Calculated properties

Crystal & Symmetry & Case & Functional & Remark & Result \\
\hline
Ta2NbN3 & Amm2, orthorhombic & O replacing N (next to 6 Ta), with 16.7% oxygen & DFT-r2SCAN & - & cell parameter a 2.906 angstrom; length of lattice vector b 2.942 angstrom; unit cell dimension c 15.28 angstrom; ⟨d_NN⟩ (dopant site, 6-fold coordination) 2.251 angstrom; ΔV/V (per-atom volumes) 0.493 % \\
MnWO4 & Cmcm, orthorhombic & - & optB88-vdW & not the ground state & computed widest band gap in the vicinity of the Fermi level 1.374 eV; computed ε(lowest unoccupied) − ε(highest occupied) 1.374 eV \\
SrAg3Ga2 & P6/mmm, hexagonal & Sn replacing Ga, 1 of 12 replaced & DFT-r2SCAN & - & electronic density of states near the Fermi level (within about 0.4 eV) 0.431 states/eV per atom \\
Sc3CoCu2 & Cmmm, orthorhombic & (010) surface plane, d_slab = 6.7 Å & HSE12s & - & computed VBM–CBM gap 0.00 eV \\
NiCuF6 & R-3, rhombohedral & (11-20) surface plane, d_slab = 12.2 Å & DFT-PBEsol & - & net magnetic moment μ 0.22 Bohr magnetons per atom \\
CsTlF2 & C2/m, monoclinic & - & DFT-HSE06 & - & computed VBM–CBM gap 4.78 eV \\
Li2S & P6_3/mmc, hexagonal & (11-20) surface plane, d_slab = 3.9 Å & DFT-PBEsol & - & CBM depth below vacuum 1.68 eV \\
Ti2Rh & I4/mmm & (001) surface, 4.8 Å film & r2SCAN+D3(BJ)-ATM & - & surface energy per unit area 2.99 J/m^2 \\
NaIO3 & Pnma, orthorhombic & neutral Na-site vacancy, 40-atom supercell, referenced to the pure elements & DFT-HSE06 & - & formation energy 5.33 eV \\
LiTaRuSi & F-43m, cubic & - & PBEsol+DMFT & - & largest long-lived d-shell local moment in the paramagnetic state 0.000 μ_B; max. instantaneous d moment 1.455 μ_B \\
Ba4CaAg & P4/mmm, tetragonal & (110) surface plane, d_slab = 5.8 Å & HISS & - & electronic density of states near the Fermi level (within about 0.2 eV) 1.138 states/eV per atom \\
Pd8CuIn2 & - & (100) film, about 13 Å thick (on the ordered crystal's own axes), with Ga for the outermost In & DFT-r2SCAN & - & electronic density of states near the Fermi level (within about 0.2 eV) 0.522 states/eV per atom \\